DFT results

When hydroxylated anatase TiO2(001), with 4.7 terminal OH per nm², after replacing 0.8 OH per nm² by F (1.28 nm² cell) is calculated with RPBE//r2SCAN+rVV10, the modification-induced vacuum level shift, measured against the potential deep inside the slab is 0.30 eV. When mixed Cl/F-terminated Si(111), made from the one-Cl-per-top-Si-atom surface by replacing 7.8 Cl per nm² with F (1.15 nm² cell) is calculated with HSE06//r2SCAN+rVV10 (remark: r2SCAN+rVV10 missed its lab check on level shifts), the modification-induced vacuum level shift, measured against the potential deep inside the slab is 0.84 eV. We ran rev-vdW-DF2//r2SCAN+rVV10 on a rearranged form of bare monoclinic HfO2(001), after replacing 8.5 O per nm² by 2 F each (1.05 nm² cell) (remark: a rebuilt layer, which a real surface needn't reach) and found that its modification-induced vacuum level shift, measured against the potential deep inside the slab is 1.21 eV. When initially bare α-Al2O3(0001), after adsorbing 0.7 HF per nm² (1.37 nm² cell) is calculated with r2SCAN+rVV10, the modification-induced vacuum level shift, measured against the potential deep inside the slab is 0.59 eV. We ran rev-vdW-DF2//r2SCAN+rVV10 on initially bare wurtzite ZnO(10$\bar{1}$0) after substitution of 8.9 O/nm² by S (1.34 nm² cell) (remark: a rebuilt layer, which a real surface needn't reach) and found that its modification-induced vacuum level shift, measured against the potential deep inside the slab is 0.56 eV. When initially bare AlN(10-10), after adsorbing 13.0 H per nm² (0.93 nm² cell) is calculated with rev-vdW-DF2//r2SCAN+rVV10, the modification-induced vacuum level shift, measured against the potential deep inside the slab is 0.99 eV. When β-Si$_{3}$N$_{4}$(0001) precovered with 6.0 F/nm² and 6.0 NH/nm², with 1.3 N/nm² each then replaced by 3 F (1.50 nm² cell) is calculated with RPBE//r2SCAN+rVV10 (remark: a rebuilt layer, which a real surface needn't reach), the modification-induced vacuum level shift, measured against the potential deep inside the slab is 0.40 eV. We ran RPBE//r2SCAN+rVV10 on initially adsorbate-free monoclinic ZrO$_{2}$($\bar{1}$11) after uptake of 10.5 HBr per nm² (1.33 nm² cell) (remark: a rebuilt layer, which a real surface needn't reach) and found that its modification-induced vacuum level shift, measured against the potential deep inside the slab is 1.73 eV. We ran rev-vdW-DF2//r2SCAN+rVV10 on α-MoO$_{3}$(010) (initially bare) at a coverage of 5.4 HF/nm² (1.29 nm² cell) (remark: a rebuilt layer, which a real surface needn't reach; the slab may be too thin) and found that its modification-induced vacuum level shift, measured against the potential deep inside the slab is -0.77 eV. When HBr/SiO$_{2}$(0001) (α-quartz, 7.0 molecules nm⁻² adsorbed on the clean siloxane-bridged surface) (1.44 nm² cell) is calculated with r2SCAN+rVV10 (remark: a rebuilt layer, which a real surface needn't reach), the modification-induced vacuum level shift, measured against the potential deep inside the slab is 0.95 eV. When hydroxylated bixbyite In$_{2}$O$_{3}$(111), with 3.4 bridging OH per nm², after replacing 0.6 OH per nm² by F (1.78 nm² cell) is calculated with rev-vdW-DF2//r2SCAN+rVV10, the modification-induced vacuum level shift, measured against the potential deep inside the slab is 0.25 eV. We ran RPBE//r2SCAN+rVV10 on initially bare Ge(100), with buckled dimers (p(2×2)), after adsorbing 4.7 HF per nm² (1.28 nm² cell) (remark: a rebuilt layer, which a real surface needn't reach; r2SCAN+rVV10 missed its lab check on level shifts) and found that its modification-induced vacuum level shift, measured against the potential deep inside the slab is 0.56 eV. When initially bare Si0.5Ge0.5(100), with buckled dimers (p(2×2)), after adsorbing 4.9 Br per nm² (1.23 nm² cell) is calculated with HSE06//r2SCAN+rVV10 (remark: one random arrangement of the alloy; r2SCAN+rVV10 missed its lab check on level shifts), the modification-induced vacuum level shift, measured against the potential deep inside the slab is 0.76 eV.